{"compound": "Cd1 Zr3", "system": "thin film exposing the (111) face, t ≈ 8 Å, outermost Cd atoms replaced with Al", "method": "DFT (PBEsol)", "mean density of states in a window of roughly ±0.2 eV centred on EF [states/eV per atom]": 1.742}
{"compound": "Ge6 Nb1 Ta2", "space_group": "C222", "system": "(001) facet, t_film = 13.6 Å", "method": "r2SCAN meta-GGA", "mean density of states in a window of roughly ±0.2 eV centred on EF [states/eV per atom]": 0.609}
{"compound": "C3 Nb1 Ta2", "space_group": "I4/mmm", "system": "(001) facet, t_film = 20.2 Å", "method": "DFT-LDA", "mean density of states in a window of roughly ±0.2 eV centred on EF [states/eV per atom]": 0.313}
{"compound": "CaZrAl2Pb2", "space_group": "I4mm", "system": "(100) surface, 6.4 Å film", "method": "DFT-LDA", "remark": "doubtful", "mean density of states in a window of roughly ±0.2 eV centred on EF [states/eV per atom]": 0.661}
{"compound": "Co1 Si2", "space_group": "P3̄m1", "system": "(112̄0) facet, t_film = 4.2 Å", "method": "DFT-LDA", "mean density of states in a window of roughly ±0.2 eV centred on EF [states/eV per atom]": 1.019}
{"compound": "Co1 Ir1 Ni1 Si6", "space_group": "I4mm", "method": "DFT (PBEsol)", "mean density of states in a window of roughly ±0.2 eV centred on EF [states/eV per atom]": 0.284}
{"compound": "Hf2ZrSe3Te3", "space_group": "Cm", "method": "PBE+D3(BJ)", "mean density of states in a window of roughly ±0.2 eV centred on EF [states/eV per atom]": 0.209}
{"compound": "C2 Mn1 Nb1", "space_group": "P6₃/mmc", "method": "DFT (PBE)", "mean density of states in a window of roughly ±0.2 eV centred on EF [states/eV per atom]": 0.411}
{"compound": "Si2 Ta1 Ti1", "space_group": "R3̄m", "system": "(112̄0) facet, t_film = 3.6 Å", "method": "DFT (PBE)", "mean density of states in a window of roughly ±0.2 eV centred on EF [states/eV per atom]": 0.627}
{"compound": "Ba1 Bi1 Pd2 Sb1", "space_group": "Pmm2", "system": "(010) facet, t_film = 17.1 Å", "method": "DFT (PBEsol)", "mean density of states in a window of roughly ±0.2 eV centred on EF [states/eV per atom]": 0.561}
{"compound": "C2 Hf3 N1", "space_group": "C2/m", "system": "(100) facet, t_film = 6.8 Å", "method": "DFT (PBEsol)", "mean density of states in a window of roughly ±0.2 eV centred on EF [states/eV per atom]": 0.196}
{"compound": "Pb2 W1", "space_group": "P6₂22", "system": "(0001) facet, t_film = 12.7 Å", "method": "DFT (PBE)", "mean density of states in a window of roughly ±0.2 eV centred on EF [states/eV per atom]": 0.832}
{"compound": "rock-salt TiN", "space_group": "Fm3̄m", "system": "(001) facet, t_film = 4.2 Å", "method": "DFT (PBE)", "mean density of states in a window of roughly ±0.2 eV centred on EF [states/eV per atom]": 0.555}
{"compound": "Al4 Cu1 Ru1", "space_group": "P4/mmm", "system": "(101) facet, t_film = 13.4 Å", "method": "r2SCAN meta-GGA", "remark": "doubtful", "mean density of states in a window of roughly ±0.2 eV centred on EF [states/eV per atom]": 0.400}
{"compound": "Mo1 Te4 W1", "space_group": "Pmn2₁", "system": "isolated sheet, 2 ML", "method": "rev-vdW-DF2", "mean density of states in a window of roughly ±0.2 eV centred on EF [states/eV per atom]": 0.210}
{"compound": "C54 TiGe2", "space_group": "Fddd", "system": "(100) surface, 3.8 Å film", "method": "DFT (PBE)", "mean density of states in a window of roughly ±0.2 eV centred on EF [states/eV per atom]": 0.691}
{"compound": "Ba3Al2Si2", "system": "(010) film, about 10 Å thick, with Sr for the outermost Ba", "method": "r2SCAN meta-GGA", "mean density of states in a window of roughly ±0.2 eV centred on EF [states/eV per atom]": 0.598}
{"compound": "MnAlGe", "system": "(001) film, about 12 Å thick, with In for the outermost Al", "method": "DFT (PBEsol)", "mean density of states in a window of roughly ±0.2 eV centred on EF [states/eV per atom]": 0.466, "spin polarization near the Fermi level [%]": -18.10, "largest local magnetic moment (spin contribution) [μ_B]": 1.780}
{"compound": "C54-TiSi₂", "method": "DFT (PBEsol)", "mean density of states in a window of roughly ±0.2 eV centred on EF [states/eV per atom]": 0.358}
{"compound": "oP10-FeB₄", "method": "DFT (PBEsol)", "mean density of states in a window of roughly ±0.2 eV centred on EF [states/eV per atom]": 0.368}
{"compound": "Au1 Cu3 Sn4", "space_group": "C2/m", "system": "(010) facet, t_film = 6.3 Å", "method": "WC", "mean density of states in a window of roughly ±0.2 eV centred on EF [states/eV per atom]": 0.486}
{"compound": "Ag1 Co1", "space_group": "P6̄m2", "method": "DFT (PBEsol)", "mean density of states in a window of roughly ±0.2 eV centred on EF [states/eV per atom]": 1.187, "avg. Fermi velocity vF [10⁵ m/s]": 2.981, "spin polarization near the Fermi level [%]": -74.50, "largest local magnetic moment (spin contribution) [μ_B]": 1.808}
{"compound": "WTiO4", "space_group": "P21/c", "system": "(001) surface, 7.5 Å film", "method": "optB88-vdW", "mean density of states in a window of roughly ±0.2 eV centred on EF [states/eV per atom]": 0.419}
{"compound": "Ag3In", "space_group": "C2/m", "method": "DFT (PBE)", "remark": "doubtful", "mean density of states in a window of roughly ±0.2 eV centred on EF [states/eV per atom]": 0.288}
{"compound": "Ge2 Ta1", "space_group": "P6₂22", "system": "(0001) facet, t_film = 4.5 Å", "method": "DFT (PBE)", "mean density of states in a window of roughly ±0.2 eV centred on EF [states/eV per atom]": 0.543}
{"compound": "L11 NiCu", "space_group": "R3̄m", "system": "(112̄0) facet, t_film = 4.9 Å", "method": "DFT (PBEsol)", "mean density of states in a window of roughly ±0.2 eV centred on EF [states/eV per atom]": 1.210, "spin polarization near the Fermi level [%]": -62.89, "largest local magnetic moment (spin contribution) [μ_B]": 0.443}
{"compound": "L12 AuCu₃", "space_group": "Pm3̄m", "system": "(111) facet, t_film = 8.6 Å", "method": "DFT (PBEsol)", "mean density of states in a window of roughly ±0.2 eV centred on EF [states/eV per atom]": 0.301}
{"compound": "Al1 Ga1 Sr1", "system": "thin film exposing the (112̄0) face, t ≈ 11 Å, outermost Al atoms replaced with Cd", "method": "DFT (PBEsol)", "mean density of states in a window of roughly ±0.2 eV centred on EF [states/eV per atom]": 0.736}
{"compound": "CuZnS2", "space_group": "P3m1", "system": "(11-20) surface, 9.4 Å film", "method": "r2SCAN meta-GGA", "mean density of states in a window of roughly ±0.2 eV centred on EF [states/eV per atom]": 0.535}
{"compound": "fluorite-type PtSn2", "space_group": "Fm-3m", "method": "DFT (PBE)", "mean density of states in a window of roughly ±0.2 eV centred on EF [states/eV per atom]": 0.343, "avg. Fermi velocity vF [10⁵ m/s]": 8.877}
{"compound": "In1 Sc2", "system": "thin film exposing the (101̄0) face, t ≈ 9 Å, outermost Sc atoms replaced with Hf", "method": "DFT (PBE)", "mean density of states in a window of roughly ±0.2 eV centred on EF [states/eV per atom]": 1.203}
{"compound": "YAuPb", "space_group": "F-43m", "method": "DFT (PBEsol)", "mean density of states in a window of roughly ±0.2 eV centred on EF [states/eV per atom]": 0.079}